First-principles data

Task: estimate the RPBE ΔSCF on r2SCAN+rVV10 geometries result for an O atom (in OS; bonded to S, and to Al and Ru of the surface) of reacted SOCl2 (split into OS (on Al and Ru) and 2 × Cl (on Al and Ru)) on bare RuAl(110) (coverage 1.00 per nm²) (remark: not checked against measurements; other products may be lower).
Answer: O 1s core-level shift (CLS) from O bound to S in gas-phase SOCl$_{2}$ after conversion to the vacuum scale by adding the adsorbate-free surface's work function -4.22 eV

Q: What does r2SCAN ΔSCF give for an O atom (neighbours Ga at 1.94 Å (which has 5 O), Zn at 2.05 Å (4 O), In at 2.21 Å (5 O), In at 2.23 Å (6 O); 2.57 Å from the defect) at an O vacancy (charge +2; the missing O was bonded to 3 In and 1 Zn; nearest metals Zn at 2.1 Å, In at 2.4 Å, In at 2.7 Å, In at 2.8 Å and Ga at 3.2 Å) in In-Ga-Zn oxide (amorphous, 4:1:1 metal atomic ratio) (remark: not checked against measurements; a learned potential made the glass; includes a lasting rearrangement of the glass; without the cell's charged background, about 0.2 eV higher per unit of positive charge)?
A: The O 1s XPS binding energy shift vs. the mean over O atoms in the defect-free film is 0.71 eV.

Q: What does PBEsol ΔSCF on HSE06 geometries give for an O atom (bonded to 2 Si at 1.60 to 1.69 Å with an angle of 140°; 3.3 Å from the defect's centre; 0.7 Å into the amorphous SiO2 from the Si/SiO2 interface at the channel's upper face) at a Si dangling bond (backed by three Si, a centre of the Pb family) (charge -1; 0.4 Å into the Si from the Si/SiO2 interface at the channel's upper face) in a stack of HfO$_{2}$/SiO$_{2}$ gate stack on Si(110) (remark: atoms' shifts narrowly missed their lab check; one small model of the interface)?
A: The defect-induced shift in the O 1s binding energy of the same atom is -0.39 eV, the initial-state contribution to the O 1s core-level shift relative to the same atom without the defect is -0.37 eV and the ΔE$_{B}$^final(O 1s), screening term only, vs. the same atom without the defect is -0.02 eV.

Q: What does LAK ΔSCF on r2SCAN geometries give for an O atom (neighbours Zn at 1.93 Å (which has 4 O), Zn at 2.00 Å (4 O), Zn at 2.07 Å (3 O), In at 2.10 Å (5 O); 2.45 Å from the defect) at an O vacancy holding one H (charge +1; as H on metal; the missing O was bonded to 3 In and 1 Zn; nearest metals Zn at 2.0 Å, In at 2.1 Å, In at 2.2 Å, In at 2.7 Å and Zn at 2.8 Å) in amorphous In-Zn-O with In:Zn = 1:3 (remark: not checked against measurements; a learned potential made the glass; without the cell's charged background, about 0.2 eV higher per unit of positive charge)?
A: The O 1s XPS binding energy shift vs. the mean over O atoms in the defect-free film is 0.52 eV.

Task: estimate the LAK ΔSCF on r2SCAN geometries result for an O atom (neighbours Ga at 1.83 Å (which has 4 O), Ga at 1.86 Å (5 O), Zn at 2.11 Å (5 O); 3.39 Å from the defect) at an O vacancy (charge 0; the missing O was bonded to 2 In and 2 Zn; nearest metals In at 2.0 Å, In at 2.2 Å, Zn at 2.6 Å, Zn at 3.1 Å and In at 3.7 Å) in In-Ga-Zn oxide (amorphous, 2:1:2 metal atomic ratio) (remark: not checked against measurements; a learned potential made the glass; it may ionize in a larger cell).
Answer: O 1s XPS binding energy shift vs. the mean over O atoms in the defect-free film -0.12 eV

Q: What does r2SCAN ΔSCF on r2SCAN+rVV10 geometries give for an O atom (bonded to C, and to 2 Mo of the surface) of intact adsorbed benzaldehyde on (110) surface of molybdenum with a 2×1 superstructure of oxygen in threefold hollows at half-monolayer coverage (surface coverage 0.89 nm⁻²) (remark: not checked against measurements)?
A: The core-level O 1s binding-energy shift (relative to O bonded to C in gaseous benzaldehyde, after adding the adsorbate-free surface's work function) is -1.47 eV, the initial-state part of the O 1s shift (relative to O bonded to C in gaseous benzaldehyde, after adding the adsorbate-free surface's work function) is 1.77 eV and the final-state (screening) part of the O 1s shift (relative to O bonded to C in gaseous benzaldehyde, after adding the adsorbate-free surface's work function) is -3.24 eV.

Task: estimate the r2SCAN ΔSCF result for an O atom (neighbours Ga at 1.90 Å (which has 4 O), In at 2.11 Å (5 O), In at 2.13 Å (5 O); 2.66 Å from the defect) at an O vacancy holding one H (charge -1; as H on metal; the missing O was bonded to 1 In, 1 Ga and 1 Zn; nearest metals In at 1.8 Å, Zn at 1.9 Å, Ga at 2.1 Å, In at 2.7 Å and In at 3.5 Å) in InGaZnO$_{4}$ in the amorphous state (remark: not checked against measurements; a learned potential made the glass; it may ionize in a larger cell; metals trap two of the electrons, and in HSE06 such forms are almost never as stable as charge +1; without the cell's charged background, about 0.2 eV higher per unit of positive charge).
Answer: O 1s XPS binding energy shift vs. the mean over O atoms in the defect-free film 0.16 eV

Q: What does PBEsol ΔSCF on r2SCAN+rVV10 geometries give for an O atom (bonded to C, and to Ir of the surface) of intact adsorbed EtCOOH on bare (111)-oriented iridium surface (surface coverage 0.98 nm⁻²) (remark: not checked against measurements)?
A: The core-level O 1s binding-energy shift (relative to O bonded to C in gaseous EtCOOH, after adding the adsorbate-free surface's work function) is -0.34 eV.